{"compound": "Co4CuTi", "space_group": "No. 216", "system": "neutral Co_Ti, 24-atom simulation cell", "method": "DFT-PBEsol", "remark": "doubtful", "density of states within about 0.4 eV of the Fermi level [states/eV per atom]": 1.242, "spin polarisation near the Fermi level [%]": -52.78, "net spin moment of the cell [μB]": 21.44, "largest spin moment on one atom [μB]": 1.850}
{"compound": "PdGa4Al", "space_group": "I4/mcm", "system": "Cd substituting for Al, 12.5% Cd", "method": "DFT-r2SCAN", "density of states within about 0.4 eV of the Fermi level [states/eV per atom]": 0.243}